First-principles data

Task: estimate the r2SCAN meta-GGA result for Ga4Co3Mg9O9 (space group #123).
Answer: V/N 10 Å3/atom

Q: What does r2SCAN meta-GGA give for Ru2HfCrLa4O12 (space group #14) (remark: the magnetic order is undecided)?
A: The magnetic moment per atom is 0.0 μB per atom.

Q: What does r2SCAN meta-GGA give for a (10-11)-oriented LiPO3NH3 surface (space group #146)?
A: The surface formation energy is 0.4 J m-2.

Q: What does r2SCAN meta-GGA give for SnGaI4 (space group #12)?
A: The ΔH_f is -0.6 eV/atom.

Task: estimate the r2SCAN meta-GGA result for Ti3MgN (space group #221).
Answer: shear modulus 86 GPa and Young's modulus (Y) 216 GPa

Q: What does r²SCAN+rVV10 give for NaCa3MnMo3O16 (space group P-4)?
A: The bulk elastic modulus is 72 GPa.

Q: What does r2SCAN meta-GGA give for Dy6Ge2SiS14 (space group #143)?
A: The ΔH_f is -1.7 eV/atom.

Task: estimate the a learned potential, on slabs that it relaxed and DFT didn't result for CsZr2BTe2 (space group P-3m1).
Answer: Wulff-averaged surface energy from slabs optimized by a machine learning interatomic potential without DFT relaxation 0.48 J m-2, fractional contribution of the dominant facet family to the Wulff surface area, using MLFF-relaxed rather than DFT-relaxed slabs 38 %, flatness of the equilibrium crystal shape from slabs relaxed with a machine-learning potential rather than DFT 1, equilibrium crystal shape (ECS) elongation from MLFF-relaxed slabs without DFT relaxation 1.06 and equilibrium morphology sphericity (slabs optimised by ML potential, not by DFT) 0.91

Q: What does r2SCAN meta-GGA give for Al2Ni2Ge (space group #156)?
A: The bulk elastic modulus is 150 GPa.

Q: What does r2SCAN meta-GGA give for SnHf2NaB3 (space group #164)?
A: The magnetic moment per atom is 0.0 μB per atom.

Task: estimate the HSE06 hybrid DFT result for a neutral O vacancy defect (Vac_O) in Ta4Cd3HgO14 (space group #53) (at the O-rich extreme).
Answer: E_f 2.3 eV

Task: estimate the r2SCAN meta-GGA result for a (10-1)-oriented Ir3YLa5 surface (space group #8).
Answer: surface formation energy 0.5 J m-2